Task: estimate the HSE06 result for In<sub>2</sub>Y<sub>4</sub>O<sub>9</sub> (Cm) (remark: doubtful: it includes the strain energy of another functional's geometry).
Answer: ΔE<sub>mix</sub> vs. C2/m Y<sub>2</sub>O<sub>3</sub> and C2/m In<sub>2</sub>O<sub>3</sub> 33.27 meV per atom